First-principles data

filled skutterudite LaFe4Sb12 / vdW-DF2 / V/N 25.6 A^3/atom
MAX-phase Ti2GaN / r²SCAN, at 300 K with vibrations / V/N 13.0 A^3/atom